At the ωB97M-V/SMD//B3LYP-D4 with no outer waters level, aqueous [WO3(C6H4NO2)(OH)]²⁻ (distorted octahedral, singlet, ligand bound by 1 carboxyl O and 1 ring N; ligand, in any protonation state: picolinate) shows a partial charge on W from IAO population analysis of 1.97 e, an intrinsic atomic orbital charge on the picolinate ligand of -0.63 e, an average IAO charge per oxo ligand of -0.91 e, a net IAO charge on coordinated hydroxide of -0.61 e and a max q_IAO(H) of 0.374 e.